At the DFT-r2SCAN level, the Zr2CoSi (010) surface [Pmc21] (t_film = 10.6 Å) shows a density of states within about 0.2 eV of the Fermi level of 0.959 states/eV per atom. According to DFT-r2SCAN, CaNi2O5 [Pmmn] has a density of states within about 0.4 eV of the Fermi level of 0.233 states/eV per atom, a spin polarisation near the Fermi level of 26.21 % and a largest spin moment on one atom of 0.834 μB. According to DFT-r2SCAN, a neutral Sc monovacancy in Sc2HfNiCu2Al3 [Cm] (27-atom simulation cell, with respect to the elemental phases) has a formation energy of 3.35 eV. According to PET-OMat-S (machine-learned potential), Cd at the Ca position in Ba2CaRuO6 [Fm-3m] (substituted fraction x = 1/4) (remark: not the ground state) has a substitution energy of 4.47 eV. According to r²SCAN+SOC, Si at the As position (site 1 of 2) in ordered Ca4As2.5P0.5 [I-4] (substituted fraction x = 1/10) (remark: doubtful: it includes the strain energy of another functional's geometry) has a substitution energy of 2.31 eV. At the rMS-RPBEl level, a neutral Se monovacancy in Nb2Pt3S8Se2 [P-3m1] (45-atom supercell) (remark: doubtful: the cells may differ in a second way, such as a distortion that only some of them made, so their differences needn't come from the stated change) shows a density of states within about 0.4 eV of the Fermi level of 0.326 states/eV per atom. According to DFT-PBEsol, the BaAuAl2Ge (100) surface [I4mm] (t_film = 11.1 Å) has a surface energy of 0.92 J/m². At the HSE03+SOC level, the ordered WGe0.5Si1.5 (100) surface [P21/m] (t_film = 9.1 Å) shows a computed band gap of 0.00 eV. According to DFT-HSE06, TaW3Se5Te3 [P3m1] has a density of states within about 0.4 eV of the Fermi level of 0.192 states/eV per atom. At the DFT-HSE06 level, Co at the Ni position in Ru2Ni [Cmcm] (substituted fraction x = 1/12) (remark: doubtful: it includes the strain energy of another functional's geometry) shows a substitution energy of 0.73 eV. At the HSE03 level, HgZn3Se2Te2 [P3m1] shows a computed widest gap near the Fermi level of 0.366 eV and a computed gap between filled and empty levels of 0.366 eV. At the optB88-vdW level, Zr4Ta4Se15S [P3m1] shows a density of states within about 0.4 eV of the Fermi level of 0.390 states/eV per atom. At the DFT-r2SCAN level, the TiV2Ru (110) surface [F-43m] (t_film = 8.5 Å) shows a work function of 4.53 eV. According to DFT-r2SCAN, the Sc5PdGa4 (110) surface [P4/mmm] (t_film = 9.4 Å) has a density of states within about 0.2 eV of the Fermi level of 0.746 states/eV per atom. According to AM05, K2HfZrO6 [Cm] (remark: doubtful: it includes the strain energy of another functional's geometry) has an energy of mixing from KHfO3 and KZrO3 in the C2/m structure of -0.046 meV/atom. At the DFT-r2SCAN level, the (001) surface plane of cadmium(II) telluride (CdTe) [P42/mnm] (t_film = 11.5 Å) shows a mean distance to the nearest neighbour of 2.772 Å, a distance between the film's outermost nuclei of 9.732 Å and a shortest distance between two atoms of 2.739 Å.